At the r2SCAN meta-GGA level, CdBeO$_{2}$ (I$\bar{4}$2d, #122) (remark: signs depend on the cell's orientation) shows a Pockels coefficient r$_{63}$ of 2.02 pm/V and a Pockels coefficient r$_{41}$ of 2.02 pm/V.
At the r²SCAN and r²SCAN+rVV10 level, P$_{2}$TeSe$_{6}$ (R3, #146) (remark: signs depend on the cell's orientation) shows a Pockels coefficient r$_{33}$ of -6.09 pm/V, a Pockels coefficient r$_{22}$ of 3.25 pm/V, a Pockels coefficient r$_{41}$ of 1.96 pm/V, a Pockels coefficient r$_{51}$ of -0.89 pm/V, a Pockels coefficient r$_{13}$ of -0.45 pm/V and a Pockels coefficient r$_{11}$ of -0.23 pm/V.
At the r2SCAN meta-GGA level, SrZnOS (Cmc2$_{1}$, #36) (remark: signs depend on the cell's orientation) shows a Pockels coefficient r$_{33}$ of -1.42 pm/V, a Pockels coefficient r$_{23}$ of -0.90 pm/V, a Pockels coefficient r$_{51}$ of 0.70 pm/V, a Pockels coefficient r$_{13}$ of 0.39 pm/V and a Pockels coefficient r$_{42}$ of -0.26 pm/V.
At the r2SCAN meta-GGA level, NbOF3 (P212121) (remark: signs depend on the cell's orientation) shows a Pockels coefficient r$_{63}$ of 2.57 pm/V, a Pockels coefficient r$_{52}$ of 1.45 pm/V and a Pockels coefficient r$_{41}$ of 1.15 pm/V.